Computed values

With MACE-MPA-0 (machine-learned potential), we obtain for InGa4AlN6 (Cm) a formation energy of -0.57 eV per atom.